Simulation summary

crystal  space group  system  experimental value  functional  remark  result
AgC₄N₃ (silver tricyanomethanide)  Ima2, orthorhombic  (010) plane strained biaxially by +1.6%  -  rev-vdW-DF2  -  hole mass (harmonic mean over directions) 6.518 m_e; energy relative to the unstrained cell 1.874 meV/atom; mean in-plane stress, positive in tension 1.344 GPa
Ga₂Se₃S₂  Cm, monoclinic  -  -  r²SCAN+D3(BJ)  doubtful  hole mass (harmonic mean over directions) 0.752 m_e
beta-SnS  Cmcm  +2% biaxial strain in the (010) plane, other dimensions held  unstrained SnS (orthorhombic, Pnma): hole mass = 0.95 m_e (density-of-states)  r²SCAN  -  hole mass (harmonic mean over directions) 0.155 m_e; energy relative to the unstrained cell 7.018 meV/atom; mean in-plane stress, positive in tension 2.226 GPa
Cu6SnWS8  F-43m  -  -  GGA-PBEsol  -  hole mass (harmonic mean over directions) 0.352 m_e
Cs2SeI6  Fm-3m  -  -  optB88-vdW  doubtful  hole mass (harmonic mean over directions) 0.842 m_e
SrLa₂SnO₆  R3̄, rhombohedral  -  -  r²SCAN  -  hole mass (harmonic mean over directions) 1.215 m_e; shear modulus (Hill average) 50.15 GPa; Young's modulus (Hill average) 128.6 GPa; elastic constant C11 212.2 GPa; elastic constant C12 94.04 GPa
Sn₆H₁₆O₄P₂  P1̄, triclinic  under biaxial strain of +1.5% in the (100) plane, other dimensions fixed  -  r²SCAN  -  hole mass (harmonic mean over directions) 1.410 m_e
YLuO3  Pnma  +1.5% biaxial strain in the (100) plane  -  r²SCAN  -  hole mass (harmonic mean over directions) 1.007 m_e; energy relative to the unstrained cell 4.365 meV/atom; mean in-plane stress, positive in tension 3.851 GPa
CsRbBi2O5  P1  -  -  WC  doubtful  hole mass (harmonic mean over directions) 1.351 m_e
B4SbAsP2  Pm  +3% shear strain between [010] and [001]  -  AM05  doubtful: the gap is so narrow that the bands may be inverted  hole mass (harmonic mean over directions) 0.336 m_e
NaScAg2Cl6  R3  at 6 GPa  -  HSE  doubtful: two programs disagree under PBEsol  hole mass (harmonic mean over directions) 4.501 m_e
GeTiO₃  P4mm, tetragonal  at p = 4 GPa  -  SCAN  -  hole mass (harmonic mean over directions) 0.597 m_e
SnSeO  P3₁, trigonal  under biaxial strain of +1% in the (0001) plane, other dimensions fixed  -  GGA-PBEsol  -  hole mass (harmonic mean over directions) 1.367 m_e; energy relative to the unstrained cell 0.381 meV/atom; mean in-plane stress, positive in tension 0.401 GPa
Cd₃Mg₃SSe₅  Cm, monoclinic  -  -  r²SCAN  -  hole mass (harmonic mean over directions) 0.523 m_e
BeZn3Se4  P-43m  -3% uniaxial strain along [001]  -  GLLB-SC  -  hole mass (harmonic mean over directions) 0.396 m_e
ScIn2YN4  Pmm2  -  -  r²SCAN  -  hole mass (harmonic mean over directions) 1.296 m_e